First-principles data

| Formula | System | Method | Remark | Quadrupole coupling C_Q of ⁷¹Ga [MHz] |
|---|---|---|---|---|
| amorphous InGaZnO4 of low density (4.75 g/cm³) | Ga atom (bonded to 4 O at 1.78 to 1.86 Å), defect-free, quenched sample 3 | r2SCAN with semicore states | such values missed their lab check; a learned potential made the glass | -14.1 |